First-principles data

Crystal & Symmetry & Functional & Result \\
\hline
Rh2Co7Fe & P-1, no. 2 & r2SCAN meta-GGA & NN Co–Co separation 2.49 Å; NN Co–Rh separation 2.52 Å; NN Fe–Co separation 2.54 Å \\
MnWNb2 & P4/mmm, no. 123 & r2SCAN meta-GGA & NN Nb–Mn separation 2.76 Å; NN Nb–W separation 2.76 Å \\
PdRhFe4 & F-43m, no. 216 & r2SCAN meta-GGA & NN Fe–Fe separation 2.38 Å; NN Fe–Pd separation 2.80 Å; NN Fe–Rh separation 2.80 Å \\
SnCaSb & P4/nmm, no. 129 & r2SCAN+rVV10 & NN Sn–Sb separation 2.76 Å; NN Ca–Sb separation 3.14 Å \\
AgN3O4 & Pbca, no. 61 & r2SCAN meta-GGA & NN N–O separation 1.23 Å; NN N–N separation 1.35 Å; NN Ag–N separation 2.28 Å \\
AlY4Se3 & Pm-3m, no. 221 & r2SCAN meta-GGA & NN Y–Al separation 2.92 Å; NN Y–Se separation 2.92 Å \\
Al7Ag2Sc3 & R-3m, no. 166 & r2SCAN meta-GGA & NN Al–Al separation 2.63 Å; NN Ag–Al separation 2.66 Å; NN Sc–Al separation 3.08 Å; NN Sc–Ag separation 3.10 Å \\
Cd2Ge7O16 & P-4b2, no. 117 & r2SCAN meta-GGA & NN Ge–O separation 1.75 Å; NN Cd–O separation 2.25 Å \\
Ca2Au3Al4Ge2 & Cmmm & r2SCAN meta-GGA & NN Ge–Ge separation 2.50 Å; NN Au–Ge separation 2.52 Å; NN Au–Al separation 2.57 Å; NN Ca–Ge separation 3.21 Å \\
Ni5CaP3 & Cmcm, no. 63 & r2SCAN meta-GGA & NN Ni–P separation 2.14 Å; NN Ca–P separation 3.01 Å \\
Al2Ba3Si3 & Cmcm, no. 63 & r2SCAN meta-GGA & NN Al–Si separation 2.54 Å; NN Ba–Si separation 3.13 Å \\
C14H16O4Se & C2/c, no. 15 & r2SCAN+rVV10 & NN C–H separation 1.09 Å; NN C–O separation 1.22 Å; NN C–C separation 1.34 Å; NN C–Se separation 1.95 Å \\
ReCs2I2Cl4 & I4/mmm, no. 139 & r2SCAN+rVV10 & NN Re–Cl separation 2.37 Å; NN Re–I separation 2.74 Å; NN Cs–Cl separation 3.72 Å \\
AgVS2 & P63/mmc & r2SCAN meta-GGA & NN V–S separation 2.36 Å; NN Ag–S separation 2.40 Å \\
SrGeRuO6 & P-31c, no. 163 & r2SCAN meta-GGA & NN Ge–O separation 1.89 Å; NN Ru–O separation 1.91 Å; NN Sr–O separation 2.54 Å \\
Na6HCl5 & C2/m, no. 12 & r2SCAN meta-GGA & NN Na–H separation 2.63 Å; NN Na–Cl separation 2.75 Å \\
SnGe2TeSe2 & Cmc21, no. 36 & r2SCAN+rVV10 & NN Ge–Se separation 2.55 Å; NN Sn–Se separation 2.98 Å; NN Ge–Te separation 2.99 Å \\
SnNb4B3 & P63/mmc, no. 194 & r2SCAN meta-GGA & NN Nb–B separation 2.24 Å; NN Nb–Sn separation 2.96 Å \\
Ir4YLa & F-43m, no. 216 & r2SCAN meta-GGA & NN Ir–Ir separation 2.69 Å; NN La–Ir separation 3.16 Å; NN Y–Ir separation 3.16 Å \\
HfRbSe2F & P21/m, no. 11 & r2SCAN+rVV10 & NN Hf–F separation 1.97 Å; NN Hf–Se separation 2.62 Å; NN Rb–F separation 2.70 Å \\
AsOF & Pna21, no. 33 & r2SCAN+rVV10 & NN As–F separation 1.77 Å; NN As–O separation 1.78 Å \\
V2Ti4Si3C3 & C2/c, no. 15 & r2SCAN meta-GGA & NN V–C separation 2.02 Å; NN Ti–C separation 2.11 Å; NN V–Si separation 2.56 Å \\
Rh3Y2La2 & I213, no. 199 & r2SCAN meta-GGA & NN La–Rh separation 2.76 Å; NN Y–Rh separation 2.89 Å \\
LaAuZnAs2 & P3m1 & r2SCAN meta-GGA & NN Au–As separation 2.55 Å; NN Zn–As separation 2.55 Å; NN La–As separation 3.07 Å \\